First-principles data

hybrid DFT (HSE06) gives the (100) face of CaGe₂NiSi in I4mm (d_slab = 8.4 Å) (remark: doubtful: it includes the strain energy of another functional's geometry) a surface energy of 0.88 J/m2.
DFT (PBEsol) gives the (110) surface of In2SnBr2I2 in C2/m (12.4 Å film) a calculated smallest direct gap of 1.519 eV.
HISS+SOC predicts that the (010) face of AlAs₂Ga₃N₂ in Cm (d_slab = 5.3 Å) has a calculated band gap of 1.81 eV.
r2SCAN+D3(BJ) predicts that PtSbSe in Pmn2₁ has a volume of 22.3 Å³/atom.
r2SCAN+rVV10 predicts that C₂GaTa₄Zn in P6̄m2 has a density of states within about 0.4 eV of the Fermi level of 0.348 states/eV per atom.
r2SCAN+SOC gives TaNb2Ge2 in P4/mbm (remark: doubtful: it includes the strain energy of another functional's geometry) a formation energy of -0.46 eV/atom.
hybrid DFT (HSE06) predicts that the (010) surface of HfTi2Sb in Cmcm (10.0 Å film) has a density of states within about 0.2 eV of the Fermi level of 0.546 states/eV per atom.
DFT (r2SCAN) predicts that the (101) surface of Y5PdIn4 in P4/mmm (6.9 Å film) has a density of states within about 0.2 eV of the Fermi level of 0.769 states/eV per atom.
DFT (PBEsol) predicts that Al₂CuPtRu₂ in P4/mmm has a volume of 13.3 Å³/atom.
r2SCAN+D3(BJ) predicts that an atomically thin sheet of Te₂Ti in R3̄m (N = 2 layers) has a cleavage energy of 0.40 J/m2.
DFT (PBEsol) gives PdZn₃ in Pm3̄m a density of states within about 0.2 eV of the Fermi level of 0.285 states/eV per atom and a mean Fermi velocity of 11.75 10⁵ m/s.
hybrid DFT (HSE06) gives the (11-20) surface of VTlF2 in R-3m (8.2 Å film) a spin polarisation near the Fermi level of 4.93 % and a largest spin moment on one atom of 2.441 μB.
TASK gives CaCuO₄Pt in Imma a reflectance at 589 nm of 20.48 %, a refractive index at 589 nm of 2.583, an extinction coefficient at 589 nm of 0.394, a refractive index at 193 nm of 2.011 and an extinction coefficient at 193 nm of 0.915.
SOGGA11 predicts that a Cl-for-Br substitution (next to 1 Mn) in Br₄MnRb₂ in I4/mmm (1 out of 16) has a net spin moment of the cell of 0.000 μB and a largest spin moment on one atom of 4.425 μB.
DFT (r2SCAN) gives Co₂FePt in P4/mmm a lattice constant a of 3.660 Å and a lattice constant c of 3.717 Å.
EAM (force field) gives TiCu9 in C2/m a bulk modulus of 92 GPa.
Measurements on undoped O8Sr3V2 (rhombohedral, R-3m) find an optical gap of 3.85 eV (fundamental absorption boundary, optical absorption). r2SCAN+D3(BJ)-ATM predicts that a Na-for-Sr substitution (10-fold site) in palmierite-type O₈Sr₃V₂ (1 out of 6) has a calculated widest gap near the Fermi level of 3.707 eV and a calculated gap between filled and empty levels of 0.000 eV.
DFT (PBEsol) gives the (100) face of AsB₅P₂Sb₂ in C2 (d_slab = 15.3 Å) an ionization potential of 4.83 eV.
rVV10 predicts that Br₄Co₃RhTe₄ in R3m has a volume of 24.6 Å³/atom.
DFT (PBEsol) gives neutral N on the Si site in NSiTi₂ in P6₃/mmc (32-atom cell, μ_i = μ_i(pure element)) a formation energy of 1.35 eV.
DFT (PBEsol) gives Li3MnO4 in Pmn21 a bulk modulus of 67 GPa.
vdW-DF gives a Se-for-Br substitution (site 2 of 2) in Br₄Cs₅H in Fmmm (1 out of 12) (remark: doubtful: the moment doesn't fit the electron count, so bands are partly filled on this k-mesh) a net spin moment of the cell of 0.792 μB and a largest spin moment on one atom of 0.648 μB.
HISS gives a neutral vacancy on the Cu sublattice (site 3 of 7) in Cu₁₄GeZn in Amm2 (48 atoms/cell) a density of states within about 0.4 eV of the Fermi level of 0.218 states/eV per atom.
DFT (PBEsol) gives a Sn-for-Mg substitution (8-fold site) in Ag₃GaMg₄ in P4/mmm (1 out of 16) (remark: doubtful) a substitution energy of 0.53 eV.